Simulation summary

Within r²SCAN, V_N near the Si3N4/Si(001) interface (within a-Si3N4, 0.3 Å beyond interface 1, first shell of 3 Si) (remark: one site in one model; a nearby site is lower; a lower state of another sort isn't counted; the carrier is trapped on other atoms nearby; the defect moves or rebonds away from this site; not converged with the cell's size; the same calculation in HSE06 missed its lab check) is found to have an effective Hubbard correlation energy U of the defect at charge 0 of 0.55 eV.
SiCl2F2(ads) on IrSi(011) (b < a < c setting) with outermost Si layer was studied in rev-vdW-DF2 (remark: this method missed its lab check), where its E_ads (negative if bound) equals -0.37 eV and its formation energy with HF(g), SiH4(g), HCl(g) and H2(g) as reference species equals -4.51 eV.
Within r2SCAN+rVV10, a ferroelectric o-phase (Pca21) Hf0.5Zr0.5O2 (001) layer between two grounded Ti-terminated TiN (111) contacts (ordered-alloy film of 8 cation layers, rocksalt TiN strained to the film lattice, monodomain with sharp interfaces, P relative to cubic fluorite, 1/2 N added per outermost cation at the top interface, P directed toward the top electrode) (remark: not checked against measurements; a band edge is near the Fermi level in r2SCAN+rVV10, so carriers may spill into the film) is found to have an out-of-plane polarization ratio P_mid-film/P_bulk of 89 %.
adsorbed Mo[N(CH3)2]2 on the silicon-terminated (110) surface of Mo3Si was studied in optB88-vdW//rev-vdW-DF2 (remark: the same calculation in rev-vdW-DF2 missed its lab check), where its formation energy relative to Mo(s), CH4(g), NH3(g) and H2(g) equals 2.22 eV.
Within HSE, a pair made of an interstitial H atom and an interstitial H atom in alpha-quartz SiO2 (P3_221) (charge -1, spin 1/2, about C2 symmetry, nucleus: Si with 4 O at 1.58 to 1.63 Å, 2.71 Å from the atom with the most spin, mean of 2 alike) (remark: this charge is never the stable one; the isotropic part lacks core polarization) is found to have a ²⁹Si a_iso of -2.05 MHz and an axial component b of the ²⁹Si hyperfine tensor (A∥ = a + 2b) of -0.42 MHz.
Within DD-r2SCAN, substitutional Sc on the Ga site in indium gallium zinc oxide InGaZnO4 (P2/m) (ordered-cation model, ground-state structure for each q) (remark: not checked against measurements) is found to have a lowest principal elastic dipole moment at charge 0 (positive sign: defect expands the lattice) of 6.0 eV, a P2 (q = 0), elastic dipole tensor eigenvalue with P1 ≤ P2 ≤ P3 (positive for expansion) of 7.8 eV and a largest principal value of the elastic dipole tensor in charge state 0 (positive for lattice expansion) of 8.0 eV.
The reaction Hf(NMe2)4 → C8H23HfN4* + H* (by C-H scission; Hf(NMe2)4 = tetrakis(dimethylamido)hafnium) at a full inhibitor layer of aniline (bound by aniline → C6H6N* + ½ H2; 2.0 per nm²) on clean tungsten (110) surface (1.48 nm² of surface per supercell) was studied in r2SCAN+rVV10, where its C–H distance of the forming or breaking bond in the activated complex equals 1.52 Å, its H–W distance of the forming or breaking bond in the activated complex equals 1.83 Å and its C–W distance of the forming or breaking bond in the activated complex equals 2.58 Å.
Within rev-vdW-DF2, the elementary step CH3CH2CH2* + * → CH3CHCH2* + H* on Mo(110) (remark: this method missed its lab check) is found to have a transition-state energy relative to the adsorbed reactant of 0.24 eV.
Within rev-vdW-DF2, the elementary step SiCl2* + * → SiCl* + Cl* on Rh(111) (remark: this method missed its lab check) is found to have a transition-state energy relative to the adsorbed reactant of 0.11 eV and a transition-state energy relative to the gas-phase reactant of -3.30 eV.
Within B2GP-PLYP-D3(BJ)//ωB97X-D3(BJ), gas-phase I⁺ formation via e⁻ + ZrI → Zr + I⁺ + 2e⁻ (remark: not checked against measurements; includes a large, rough spin-orbit shift; a ground state's spin is unsure; an atom's spin-orbit lowering may be too small) is found to have a thermochemical reaction threshold ΔE(0 K) of 13.59 eV.
A C atom (in C6H5S; bonded to H and 2 C) of reacted PhSH (split into C6H5S (on Co) and H (on Co)) on adsorbate-free Co(0001) (areal coverage of 1.19 per square nanometer) was studied in r2SCAN+rVV10 (remark: other products may be lower), where its C-H bond distance equals 1.09 Å, its d_C-C equals 1.44 Å and its height relative to the topmost heavy atom of the surface before adsorption equals 2.0 Å.
An O atom (bonded to 4 In at 2.11 to 2.27 Å) in amorphous In-Ga-Zn-O (In:Ga:Zn = 5:1:3) (pristine structure from quench run 2) was studied in LAK on r2SCAN geometries (remark: such values missed their lab check; a learned potential made the glass), where its C_Q(¹⁷O) equals 0.88 MHz.
Within LDA on r2SCAN+rVV10 geometries, N in place of O at the 180° domain wall on (010) in polar orthorhombic (Pca21) Hf0.5Zr0.5O2 (with the tetragonal pattern kept and the polar layers in register, cations ordered in planes that alternate along c, charge -1, defect at (0.25, 0.25, 0.25) of the non-polar parent's cell, 4-fold O site, one defect per 53 Å² of wall, wall moving with oxygen staying in its cation tetrahedron) (remark: not checked against measurements; uncorrected for its images' field, which can attract the wall) is found to have an energy barrier for the domain wall to step through the defect in the easier direction of 0.080 eV, an energy barrier for the domain wall to step through the defect in the harder direction of 0.300 eV, an overall migration barrier of the domain wall past the defect in the easier direction of 0.319 eV and an Ea for domain-wall motion past the defect (overall, hard direction) of 0.330 eV.
Within HSE, an interstitial Au atom in zinc-blende InAs is found to have a shortest Au–As separation, defect charge +1 of 2.60 Å.
gaseous Htriaz⁻ (doublet, anion of: 1,3-diisopropyltriazene) was studied in ωB97X-D3(BJ) (remark: more diffuse functions might bind the anion more; the ion is at best metastable), where its shortest N–N bond equals 1.341 Å, its longest bond distance R(N–N) equals 1.434 Å and its internuclear distance of the N–H bond equals 1.023 Å.
Within r2SCAN ΔSCF, substitutional S on the N site in β-Si3N4 (charge +1, on the N site with 3 Si at 1.73 Å, atom: N with 3 Si at 1.69 to 1.74 Å, 2.9 Å from the defect) (remark: such values missed their lab check) is found to have a N 1s core-level shift relative to the same site in the perfect crystal of 0.66 eV, a N 1s core-level shift with respect to the site-averaged pristine bulk value of 0.76 eV, an initial-state contribution to the N 1s core-level shift relative to the same site in the perfect crystal of 0.68 eV and a ΔEB(N 1s) due to final-state effects (vs. the same site in the pristine host) of -0.02 eV.
the isolated neutral K–Nb diatomic system (lowest potential curve found, separated-atom asymptote set to zero) was studied in scalar-relativistic PBE0 (remark: not checked against measurements), where its interaction energy at a separation of 0.6 Å equals 817.4 eV, its interaction energy at a separation of 0.7 Å equals 503.0 eV, its interaction energy at a separation of 0.8 Å equals 316.5 eV, its interaction energy at a separation of 0.9 Å equals 198.5 eV, its interaction energy at a separation of 1 Å equals 128.4 eV and its interaction energy at a separation of 1.1 Å equals 85.43 eV.
Within r2SCAN with semicore states, an In atom (bonded to 6 O at 2.08 to 2.50 Å) in amorphous ternary oxide containing indium and zinc in a mole ratio of 1 to 1 (pristine structure from quench run 2) (remark: such values missed their lab check, which had only other elements; a learned potential made the glass) is found to have a nuclear quadrupole interaction constant C_Q(¹¹⁵In) of -273 MHz.
Within r2SCAN-D4//ωB97X-D3(BJ), a reaction intermediate (MoO2Br2 + BH3 → MoH(O)(BH2O)Br2, addition, gas phase) (singlet spin state, old bonds retained alongside the new) (remark: not checked against measurements) is found to have an enthalpy relative to the separated reactants at 298 K of -91.9 kJ mol⁻¹.
the breaking of the Ge-O bond in a cluster model of GeO2, Ge(OH)F2-OGe(OH)3, on reaction with HCl in the aqueous phase (1 M pre-complexed etchant, +3 explicit H2O, associative route) was studied in ωB97M-V/SMD//B3LYP-D4 (remark: this method missed its lab check), where its ΔGRC relative to isolated reactants (T = 25 °C) equals 8.7 kJ mol⁻¹, its G_rel of the 1st TS (forming Ge–Cl bond, 25 °C, zero at separated reactants) equals 14.8 kJ mol⁻¹, its relative Gibbs energy of intermediate 1 (adduct, 25 °C, separated reactants = 0) equals -15.3 kJ mol⁻¹, its free energy of the second transition state (Ge–O bond formation and hydrogen transfer) with respect to the isolated reactants at 25 °C equals 10.3 kJ mol⁻¹, its relative free energy at 25 °C of the adduct formed as the second intermediate, with the sum of the isolated reactants set to zero equals -12.3 kJ mol⁻¹ and its ΔG(separated reactants → TS3) at 25 °C with 2 H transfers in TS3 equals 5.3 kJ mol⁻¹.
CHCHCHCCHCH* → CHCHCCH* + C2H2* on Ru(10-11) was studied in RPBE//rev-vdW-DF2 (remark: not checked against measurements), where its ΔrE for separately adsorbed species equals -0.30 eV.
C(i) migration in beta-Ga2O3 (C2/m) (path: the lowest for long-range travel along one line, charge +4) was studied in HSE (remark: a rival form or path lies close; not checked against measurements), where its ΔP_min, lowest principal value of the transition-state elastic dipole tensor less the orientational average of the ground-state one (P > 0 for expansion) equals -4.7 eV, its ΔP2 (ΔP1 ≤ ΔP2 ≤ ΔP3), principal values of the saddle-point elastic dipole minus the orientation-averaged ground-state dipole, positive = expansive equals -1.3 eV and its largest principal value of the saddle-point elastic dipole tensor relative to the orientationally averaged ground-state dipole tensor (positive for lattice expansion) equals 3.7 eV.
an antiparallel bilayer of SnSe2 on HfSe2 midway between AbC AcB and AbC BaC stacking (sites labeled bottom to top, uppercase for anions and lowercase for cations, strained to the same lattice parameter) was studied in DFT-LDA (remark: not checked against measurements), where its energy difference relative to the AbC AcB stacking configuration equals 23.14 meV per unit cell, its interlayer distance between facing atomic planes equals 3.025 Å and its potential step (top vacuum minus bottom vacuum) equals 8.6 mV.
Within RPBE, substitutional P on the Ni site in NiAl intermetallic (Pm-3m) (remark: not checked against measurements) is found to have a defect formation energy relative to the lowest-energy P site at the Ni-rich limit where a native defect becomes spontaneous of 1.93 eV, a defect formation energy relative to the lowest-energy P site at the Al-rich limit where a native defect becomes spontaneous of 0.11 eV and an E_f − E_f,min for P sites at mid-range chemical potentials of 1.02 eV.